Formula & Case & Functional & Remark & Result \\
\hline
amorphous Al2O3 on amorphous InGa3Zn2O8 & O atom (bonded to 1 H at 0.97 Å, 1 Al at 1.81 Å, 1 Ga at 2.13 Å and 1 Zn at 2.22 Å; bonded to the added H; 0.3 Å into the amorphous InGa3Zn2O8 from the interface) at interstitial H (charge +1; 0.9 Å into the amorphous InGa3Zn2O8 from the interface) in a stack & PBEsol ΔSCF on HSE06 geometries & atoms' shifts narrowly missed their lab check; one small model of the interface & O 1s chemical shift from the average binding energy in the bulk-like region of the amorphous InGa$_3$Zn$_2$O$_8$ in the absence of the defect 1.79 eV; initial-state component of the O 1s binding-energy shift, referenced to the average peak position inside the pristine a-InGa$_3$Zn$_2$O$_8$ 0.83 eV; final-state relaxation component of the oxygen 1s photoemission shift from the average line inside the amorphous InGa$_3$Zn$_2$O$_8$ before the defect is introduced 0.96 eV \\
reaction 2 Ni(dmap)2(g) + SiH2I2(g) → Ni2Si(s) + 2 Hdmap(g) + 2 CH3N(CH3)CH2C(CH3)O(g) + H2(g) + I2(g) & Hdmap: 1-dimethylamino-2-propanol, dmap: 1-dimethylamino-2-propoxide & ωB97M-V with measured sublimation enthalpies and rev-vdW-DF2's formation energy of the solid & this method missed its lab check & enthalpy of reaction at 298 K -0.53 eV \\
atomic H adsorbed on Si-terminated C54-TiSi2(111) precovered with 1.7 C6H6 per nm² & slab cell with a surface area of 1.82 nm² & optB88-vdW//rev-vdW-DF2 & the same calculation in rev-vdW-DF2 missed its lab check on clean surfaces; the clean surface's cell may differ in width & change in adsorption energy relative to the clean surface (positive = weaker binding) 0.00 eV \\
uncovered (111) face of iridium & band of the skeletal bend at N bonded to two C and two Ir (mixed with the skeletal bend at Ir bonded to 9 Ir and N; antisymmetric Ir-N stretch of N bonded to two C and two Ir; the 2nd highest in wavenumber of 3 such; one mode per cell) at the reacting site after the step Hf(NMe2)4 → Hf(NMe2)3* + NMe2*, 1.0 nm² per periodic cell & r²SCAN+rVV10 & the product may have lower forms & contrib. of named motion to band 47 % \\